4H-carborundum, Si-on-C antisite defect adjacent to N substituting for C, 4H, charge state 0, S = 1/2, hexagonal and quasi-cubic C sites, approximately Cs symmetry; HSE06 (remark: this charge is never the stable one); summed spin population Σρ(C): 0.25 electrons; summed spin population Σρ(N): 0.06 electrons; summed spin population Σρ(Si): 0.69 electrons
HfO2 [Pca21], C on O's site next to Mg on Hf's site, charge +1, spin 1/2, on the O site with 3 Hf at a mean 2.10 Å, about C1 symmetry; DD-PBE0 on HSE06 geometries (remark: the electron may be partly the host's own); summed spin population Σρ(C): 0.57 electrons; summed spin population Σρ(Hf): 0.11 electrons; summed spin population Σρ(Mg): 0.02 electrons; summed spin population Σρ(O): 0.30 electrons